methylated amorphous SiO2 (a model of SiOCH), with 2.8 Si-CH3 and 1.4 OH per nm², reaction [CHO2]* + Ru(tmm)(CO)3 → [CHO2]Ru(tmm)(CO)2* + CO (Ru(tmm)(CO)3 = tricarbonyl(trimethylenemethane)ruthenium) at a full inhibitor layer of HCOOH (bound by HCOOH + OH* → CHO2* + H2O; 1.4 per nm²), 1.45 nm² cell / rev-vdW-DF2//r2SCAN+rVV10 (remark: not checked against measurements; an unconfirmed saddle; one patch of a glass that a learned potential made; the slab may have a lower form) / transition-state energy relative to the separated reactants: 1.48 eV / surface reaction barrier starting from the adsorbed state: 1.90 eV